ZrTa5Ru8Ga2 [P2/m, no. 10] | DFT-r2SCAN | Zr–neighbour distance averaged over the 8 closest atoms 2.743 Å | Ta–neighbour distance averaged over the 8 closest atoms 2.710 Å
ZrTiO4 [P2/c, no. 13] | DFT-r2SCAN | Zr–neighbour distance averaged over the 8 closest atoms 2.220 Å